{"formula": "α-cristobalite SiO2(101) with 4.9 single silanols per nm²", "case": "C atom (in C7H12HfN; bonded to 3 H and N; C-N 1.46 Å) of the adsorbed product of the step O-Hf(C5H5)(NMe2)2* + H2 → O-HfH(C5H5)(NMe2)* + HNMe2 (earlier: HfCp(NMe2)3 binds at O-H and loses NMe2 as HNMe2), coverage 0.61 per nm²", "xc": "PBEsol ΔSCF on r²SCAN+rVV10 geometries", "remark": "not checked against measurements; the product may have lower forms", "binding-energy shift of the C 1s photoelectron line from that of C with 3 H and one N as bonded neighbours in the gaseous HfCp(NMe2)3 precursor [eV]": 0.63}